Calculated properties

Task: estimate the DD-PBE0 on HSE06 geometries result for a complex of Ta on the Hf site and Sc on the Hf site (Ta(Hf)–Sc(Hf)) in ordered Hf₀.₅Zr₀.₅O₂ [Pc, No. 7] (polar orthorhombic phase, Hf and Zr in alternate (001) planes, charge -1, spin 1/2, about C1 symmetry, nucleus: O with 1 Ta at 2.13 Å, 2 Zr at 2.15 to 2.24 Å and 1 Hf at 2.25 Å, 2.13 Å from the atom with the most spin).
Answer: isotropic hyperfine parameter a for ¹⁷O 1.18 MHz, uniaxial hyperfine constant b of the oxygen-17 nucleus (A∥ = a + 2b) -3.49 MHz, ¹⁷O quadrupole coupling constant 0.88 MHz and spin-up minus spin-down electron count in the atom's Voronoi cell 0.040 electrons

Task: estimate the DD-PBE0 on HSE06 geometries result for a complex of Zr on the Hf site and C on the O site (Zr(Hf)–C(O)) in monoclinic hafnia [P2₁/c, No. 14] (charge +3, spin 1/2, on the O site with 3 Hf at a mean 2.08 Å, about C1 symmetry, nucleus: O with 1 C at 1.40 Å and 3 Hf at 2.19 to 2.60 Å, 1.4 Å from the atom with the most spin).
Answer: isotropic hyperfine parameter a for ¹⁷O -10.0 MHz, uniaxial hyperfine constant b of the oxygen-17 nucleus (A∥ = a + 2b) -15.6 MHz, ¹⁷O quadrupole coupling constant -7.95 MHz and spin-up minus spin-down electron count in the atom's Voronoi cell 0.096 electrons

Task: estimate the r2SCAN on HSE06 geometries result for Ge on Al's site next to Zn on Al's site in alpha-Al2O3 [R-3c] (charge -1, spin 1/2, about C3 symmetry, nucleus: O with 3 Al at 1.82 to 1.93 Å and 1 Ge at 2.07 Å, 2.07 Å from the atom with the most spin, mean of 3 alike) (remark: this charge is never the stable one; in a test radical the isotropic part was over 25% off the all-electron value).
Answer: isotropic hyperfine parameter a for ¹⁷O -136 MHz and uniaxial hyperfine constant b of the oxygen-17 nucleus (A∥ = a + 2b) -19.2 MHz

Task: estimate the HSE06 result for S on the O site (S(O)) in magnesium oxide (MgO) [Fm3̄m, No. 225] (charge +3, spin 1/2, about C1 symmetry, nucleus: O with 6 Mg at 2.07 to 2.14 Å, 5.51 Å from the atom with the most spin) (remark: this charge is never the stable one).
Answer: isotropic hyperfine parameter a for ¹⁷O -1.88 MHz, uniaxial hyperfine constant b of the oxygen-17 nucleus (A∥ = a + 2b) -3.92 MHz, ¹⁷O quadrupole coupling constant -0.64 MHz, EFG asymmetry parameter η 0.50, spin-up minus spin-down electron count in the atom's Voronoi cell 0.022 electrons and net p-electron spin within the atom's projector augmented-wave sphere 0.020 electrons

Q: What does DD-PBE0 on HSE06 geometries give for a complex of Ca on the Ga site and Al on the Ga site (Ca(Ga)–Al(Ga)) in β-gallium(III) oxide [C2/m, No. 12] (charge 0, spin 1/2, on the Ga site with 6 O at a mean 2.00 Å and the Ga site with 6 O at a mean 2.00 Å, about C1 symmetry, nucleus: O with 1 Ga at 1.92 Å, 1 Al at 1.96 Å and 1 Ca at 2.32 Å, with the most spin)?
A: The isotropic hyperfine parameter a for ¹⁷O is -52.8 MHz, the uniaxial hyperfine constant b of the oxygen-17 nucleus (A∥ = a + 2b) is -127 MHz, the ¹⁷O quadrupole coupling constant is -14.2 MHz and the spin-up minus spin-down electron count in the atom's Voronoi cell is 0.848 electrons.

Task: estimate the r2SCAN on HSE06 geometries result for a complex of Ta on the Zr site and Sr on the Zr site (Ta(Zr)–Sr(Zr)) in m-zirconium dioxide (charge -2, spin 1/2, about C1 symmetry, nucleus: O with 1 Ta at 1.95 Å, 1 Zr at 1.98 Å and 1 Sr at 2.29 Å, 1.95 Å from the atom with the most spin) (remark: in a test radical the isotropic part was over 25% off the all-electron value).
Answer: isotropic hyperfine parameter a for ¹⁷O 0.72 MHz and uniaxial hyperfine constant b of the oxygen-17 nucleus (A∥ = a + 2b) -1.51 MHz

Task: estimate the DD-PBE0 on HSE06 geometries result for a complex of Ti on the Hf site and Si on the Hf site (Ti(Hf)–Si(Hf)) in hafnon (hafnium silicate) (charge +1, spin 1/2, about C1 symmetry, nucleus: O with 1 Si at 1.64 Å and 2 Hf at 2.14 to 2.24 Å, 2.54 Å from the atom with the most spin).
Answer: isotropic hyperfine parameter a for ¹⁷O -16.7 MHz, uniaxial hyperfine constant b of the oxygen-17 nucleus (A∥ = a + 2b) -14.9 MHz and spin-up minus spin-down electron count in the atom's Voronoi cell 0.083 electrons